| Crystal | System | Method | Remark | Result |
|---|---|---|---|---|
| perovskite-structured LaAlO3 | (001) thin film, +1% in-plane biaxial strain, Imma symmetry | PBEsol | not checked against measurements | lowest zone-centre optical mode frequency (20-atom cell, LO–TO splitting neglected) 41 cm⁻¹; highest Γ-point optical phonon frequency (20-atom cell, without LO-TO splitting) 741 cm⁻¹ |
| Si-substituted rutile TiO2 (4 Si_Ti per 8-f.u. cell) | one quasirandom arrangement, vanishing stress tensor, sp. gr. Cm | PBEsol | not checked against measurements | lowest zone-centre optical mode frequency (24-atom cell, LO–TO splitting neglected) 96 cm⁻¹; highest Γ-point optical phonon frequency (24-atom cell, without LO-TO splitting) 867 cm⁻¹ |
| anatase TiO2 supercell of 8 formula units with 4 Ti replaced by Y and 2 O vacancies | lowest in energy of the arrangements tried, relaxed to σ_ij = 0, C2/c space group | PBEsol | not checked against measurements; the anatase cell is probably only metastable; the anatase cell is partly reconstructed | lowest zone-centre optical mode frequency (22-atom cell, LO–TO splitting neglected) 48 cm⁻¹; highest Γ-point optical phonon frequency (22-atom cell, without LO-TO splitting) 896 cm⁻¹ |
| rutile-structured TiO2 with 2 scandium substituted for titanium and 1 missing oxygen atom per 8 formula units | most stable of the arrangements considered, (110) epilayer, 0% equibiaxial strain, symmetry Imm2 | PBEsol | not checked against measurements; for one orientation of the dopants | lowest zone-centre optical mode frequency (23-atom cell, LO–TO splitting neglected) 110 cm⁻¹; highest Γ-point optical phonon frequency (23-atom cell, without LO-TO splitting) 815 cm⁻¹ |
| rutile TiO2 codoped with 2 Ga_Ti and 2 Cl_O per 8 f.u. | most stable configuration found, cell and ions fully relaxed, Cm symmetry | PBEsol | not checked against measurements | lowest zone-centre optical mode frequency (24-atom cell, LO–TO splitting neglected) 79 cm⁻¹; highest Γ-point optical phonon frequency (24-atom cell, without LO-TO splitting) 811 cm⁻¹ |
| anatase-type TiO2 with Ti-site co-doping by 1 In and 1 V per 8 formula units | lowest arrangement found, stress-free, space group Cmm2 | PBEsol | not checked against measurements | lowest zone-centre optical mode frequency (24-atom cell, LO–TO splitting neglected) 34 cm⁻¹; highest Γ-point optical phonon frequency (24-atom cell, without LO-TO splitting) 848 cm⁻¹ |
| rutile-based superlattice of TiO2 and GeO2 layered parallel to the (100) plane | 2 and 1 cation planes in turn, stress-free, space group Pnnm | PBEsol | not checked against measurements | lowest zone-centre optical mode frequency (36-atom cell, LO–TO splitting neglected) 76 cm⁻¹; highest Γ-point optical phonon frequency (36-atom cell, without LO-TO splitting) 805 cm⁻¹ |
| anatase TiO2 with 1 Ba for Ti and 1 O vacancy in 8 formula units | lowest arrangement found, stress-free, space group P1 | PBEsol | not checked against measurements; the anatase cell is probably only metastable; the anatase cell is partly reconstructed; functionals give different space groups | lowest zone-centre optical mode frequency (23-atom cell, LO–TO splitting neglected) 45 cm⁻¹; highest Γ-point optical phonon frequency (23-atom cell, without LO-TO splitting) 911 cm⁻¹ |